DFT results

[DFT (r2SCAN)] AlGaPt₂La (P4/nmm, #129): occupation n_5d per La atom = 2.1, DOS-weighted average of E − E_F over occupied La 5d states = -2.71 eV, occupation n_4f per La atom = 0.2, DOS-weighted average of E − E_F over occupied La 4f states = -2.06 eV, occupation n_5d per Pt atom = 9.0, DOS-weighted average of E − E_F over occupied Pt 5d states = -3.72 eV